DFT results

SiOCH, modeled as methylated amorphous SiO2 with 2.8 Si-CH3 and 1.4 OH per nm², bis(cyclopentadienyl)ruthenium adsorbed, surface cell area 1.45 nm² / optB88-vdW//r2SCAN+rVV10 (remark: not checked against measurements; one patch of a glass that a learned potential made; the slab may have a lower form) / ΔE_ads for the molecularly adsorbed state (negative = stable) -0.89 eV
gas-phase reaction Si(CH3)3(NHSi(CH3)3) + Si(OH)(NH2)3 → Si(CH3)3(OSi(NH2)3) + Si(CH3)3(NH2), second reactant: a molecular model of a silanol on nitride; surface modeled: silicon nitride / transition-state theory with Eckart tunneling on ωB97M-V//ωB97X-D3(BJ) (remark: not checked against measurements) / log10 of the ratio of reaction rate to collision rate at 100 °C in the high-pressure limit -20.1 / log10 of the ratio of reaction rate to collision rate at 200 °C in the high-pressure limit -17.6 / log10 of the ratio of reaction rate to collision rate at 300 °C in the high-pressure limit -16.0 / log10 of the ratio of reaction rate to collision rate at 400 °C in the high-pressure limit -14.8
electron-impact ion-pair formation of Ca⁺ and Cl⁻ from gas-phase CaCl / ωB97M-V//ωB97X-D3(BJ) (remark: not checked against measurements) / thermochemical threshold Eth(0 K) 6.62 eV
single Li atom on free-standing monolayer 1H-WSe2 with one Se of the top layer substituted by O, adsorbed state for incidence from below / r2SCAN+rVV10 (remark: this method missed its lab check) / height relative to the layer mid-plane (negative below) -3.17 Å
gas-phase dissociative ionization e⁻ + BuPO3H2 → CH3CH2CH2CH2P(O)OH + OH⁺ + 2 e⁻, parent molecule: butylphosphonic acid / ωB97M-V//ωB97X-D3(BJ) (remark: not checked against measurements) / thermochemical threshold Eth(0 K) 18.10 eV
an isolated pair of neutral C and Sc atoms, lowest electronic state found, the interaction energy over the bare nuclei's repulsion / scalar-relativistic r2SCAN (remark: not checked against measurements) / screening function Φ(R = 0.35 Å) 0.160 / screening function Φ(R = 0.4 Å) 0.132 / screening function Φ(R = 0.45 Å) 0.110 / screening function Φ(R = 0.5 Å) 0.0934 / screening function Φ(R = 0.6 Å) 0.0650 / screening function Φ(R = 0.7 Å) 0.0425
SiH on a ScSi(010) surface terminated by both Sc and Si atoms (indexed with c < a < b) / rev-vdW-DF2 (remark: the program warned about an electronic state) / shortest Si-Si bond length at the adsorbate/surface interface 2.32 Å / d_min(Si–Sc), adsorbate Si to surface Sc 2.87 Å / length of the Si–H bond in the adsorbed state 1.63 Å
polar Pca2₁ Hf0.5Zr0.5O2 with cation-site fractions of 12.5% Y and 12.5% Ta, stress-free, single Hf12Zr12Y4Ta4O64 special quasirandom structure, collective polarization reversal through the Pbcm intermediate with oxygen crossing the cation planes / r2SCAN (remark: the same calculation in r2SCAN+rVV10 missed its lab check; real films switch at far lower fields) / Ec (intrinsic, max. path slope, forward) 16.4 MV/cm / theoretical intrinsic coercivity from the steepest slope of the polarization-reversal path, backward 16.9 MV/cm
a 4-atom Cu cluster on Ag(111), lowest form found, unreacted with the surface / r2SCAN+rVV10 (remark: this method missed its lab check) / binding energy per atom relative to isolated adatoms (positive = bound) 0.40 eV / energy to remove one atom from the cluster as an isolated adatom 0.74 eV / formation energy per atom with respect to bulk metal 0.98 eV / binding energy per atom relative to free atoms (positive = bound) 3.16 eV / dissociation energy into adsorbed 2-atom and 2-atom clusters 1.10 eV
the gas-phase reaction Ti(NiPr2)(OMe)3 → TiH(OMe)3 + iPrN=CMe2 / PBE0-D3(BJ) (remark: not checked against measurements) / ΔH_298K for the reaction 169.5 kJ mol⁻¹ / ΔS of reaction at T = 298 K and p = 1 bar 190 J/(mol K)
hydroxylated (0001) surface of α-Al2O3 at a bridging OH coverage of 15.3 nm⁻², band of the bend of OH bonded to two Al (the 4th highest in wavenumber of 4 such; 4 modes per cell) at the reacting site before the step O-H* + O-MoF5* → (O)2MoF4* + HF (earlier: MoF6 binds at O-H and loses F as HF), 1.4 nm² surface cell / rev-vdW-DF2 (remark: not checked against measurements; less sure, as it couples to atoms that were held) / infrared band strength per cell for out-of-plane polarisation 31 km/mol
reaction Ru(CH3NC(CH3)NCH2)(Me-amd)* → Ru(Me-amd)* + CH3NC(CH3)NCH2* on Ru(10-11), Me-amd: N,N'-dimethylacetamidinate / harmonic transition-state theory on r2SCAN+rVV10//rev-vdW-DF2 (remark: the same calculation in rev-vdW-DF2 missed its lab check on barriers; the barrier may be too low, as DFT didn't follow the whole path) / log10 kf(200 °C) in s⁻¹ 1.1 / log10 kf(300 °C) in s⁻¹ 3.5 / log10 kf(400 °C) in s⁻¹ 5.2 / log10 of the reverse rate constant in s⁻¹ at 300 °C, per site at unit coverages 1.5
dissociation of adsorbed TiF4 into adsorbed TiF3 and an adsorbed F atom on Al-terminated γ-TiAl(110) / rev-vdW-DF2 (remark: this method missed its lab check) / transition-state energy relative to the adsorbed reactant 1.06 eV / ETS relative to the gas-phase reactant -1.44 eV
hexagonal lanthanum(III) oxide, interstitial aluminum atom (Al_i), using elemental reference phases for the atomic chemical potentials / HSE06 (remark: a lower state may be missing; not checked against measurements) / defect formation energy at mid-gap -0.46 eV / energetically most favorable charge state, Fermi level halfway between VBM and CBM 3 e / defect formation energy of the +3 charge state for EF at the valence band edge -8.37 eV
amorphous Si40C44H60 (SiC:H, [H] = 42 at.%), one He atom / transition-state theory on PBE0-D3(BJ) on r2SCAN+rVV10 geometries (remark: not checked against measurements; the glass is a bond-switching model; uncertain by an order of magnitude or more; a real film may be far more permeable) / median log10 gas permeability over 5 cells (mol·m⁻¹·s⁻¹·Pa⁻¹, dilute limit, 25 °C) -22.4 / median log10 gas permeability over 5 cells (mol·m⁻¹·s⁻¹·Pa⁻¹, dilute limit, 200 °C) -19.0 / median log10 gas permeability over 5 cells (mol·m⁻¹·s⁻¹·Pa⁻¹, dilute limit, 400 °C) -17.3
crystalline GaAs (F-43m) containing 6.25 O_As impurities per hundred As sites (1.4×10²¹ cm⁻³), periodic neutral impurities, r2SCAN lattice of the undoped host, spin-orbit coupling neglected / r2SCAN (remark: not checked against measurements) / calculated Eg (undoped host) 0.925 eV